Computed values

| crystal | symmetry | functional | remark | enthalpy of mixing ΔH_mix from the C2/m end members Mg₂ZrO₄ and Mg₂ZrS₄ [meV per atom] |
|---|---|---|---|---|
| monoclinic Mg₂ZrS₃O | Cm | MACE-MPA-0 (machine-learned potential) | doubtful: the cell and its end members may not have kept one structure | 81.70 |